Simulation summary

K2Ta2Se3S in P3m1 | r²SCAN | G_Hill: 45.99 GPa | isotropic Young's modulus in the Voigt–Reuss–Hill (VRH) scheme: 113.5 GPa | elastic constant C11: 135.2 GPa | elastic constant C12: 44.58 GPa | elastic constant C13: 33.55 GPa